First-principles data

crystal & symmetry & system & theory & result \\
\hline
triclinic Li3CaNbO5 & P1, triclinic & - & HSE06 hybrid DFT & calculated band gap 5.0 eV \\
cubic CsW2O6 & Fd-3m, cubic & - & r2SCAN meta-GGA & net moment 0.1 μB/atom \\
hexagonal CsNaSe & P63/mmc, hexagonal & element: Na & r2SCAN+rVV10 & lowest frequency by r2SCAN with dispersion forces among the optical phonons at the zone's centre and the waves that double the cell -9 cm⁻¹ \\
tetragonal KPd2Sb2 & I4/mmm, tetragonal & - & r2SCAN meta-GGA & net moment 0.0 μB/atom \\